DFT results

The reaction Ta(NMe2)5 → C10H29N5Ta* + H* (by C-H scission; Ta(NMe2)5 = pentakis(dimethylamido)tantalum) at a full inhibitor layer of aniline (bound by aniline → C6H6N* + ½ H2; 1.9 per nm²), less one molecule per cell, on clean ruthenium (0001) surface (supercell area of 1.57 nm²) was studied in r²SCAN+rVV10, where its Bader net atomic charge of the reacting Ru at the saddle point equals 0.03 e, its Bader net atomic charge of the reacting C at the saddle point equals 0.42 e and its Bader net atomic charge of the reacting H at the saddle point equals -0.16 e.